Task: estimate the r2SCAN meta-GGA result for BaPbAsCl (Pmm2).
Answer: density of states within about 0.2 eV of the Fermi level 0.196 states/eV per atom

Q: What does r2SCAN meta-GGA give for Ca3AsClBr2 (P4/mmm, tetragonal)?
A: The elastic constant C33 is 89.17 GPa, the elastic constant C44 is 19.36 GPa, the Poisson's ratio (Hill average) is 0.225, the longitudinal speed of sound in a polycrystal is 4.816 km/s, the transverse speed of sound in a polycrystal is 2.868 km/s and the elastic Debye temperature is 307.9 K.